DFT results

Compound  Case  Theory  Remark  Bromine Bader net charge at a total defect charge of -2 [e]
Ge  substitutional bromine (BrGe)  r²SCAN  this charge state isn't settled  -0.55